{"compound": "Ga₂Fe₆B", "space_group": "P6̄2m, hexagonal", "system": "pair: Fe Ga", "method": "PET-OMATPES scaled to r2SCAN, in a cluster expansion on structures that the potential relaxed and DFT didn't", "remark": "or higher", "disordering temperature by a learned potential's cluster expansion, scaled to DFT [K]": 4000, "temperature of full disorder by a learned potential's cluster expansion, scaled to DFT [K]": 4000}
{"compound": "RhSbAs", "space_group": "P2₁/c, monoclinic", "system": "pair: As Sb", "method": "PET-MAD scaled to r2SCAN, in a cluster expansion on structures that the potential relaxed and DFT didn't", "disordering temperature by a learned potential's cluster expansion, scaled to DFT [K]": 1610, "share of antisites at 1000 K by a learned potential's cluster expansion, scaled to DFT [%]": 4.7, "ordering energy by a learned potential's cluster expansion, scaled to DFT [meV per atom]": 70}
{"compound": "Al₂CaGe₂", "space_group": "P3̄m1, trigonal", "system": "pair: Al Ge", "method": "PET-MAD scaled to r2SCAN, in a cluster expansion on structures that the potential relaxed and DFT didn't", "remark": "or higher", "disordering temperature by a learned potential's cluster expansion, scaled to DFT [K]": 4000, "temperature of full disorder by a learned potential's cluster expansion, scaled to DFT [K]": 4000}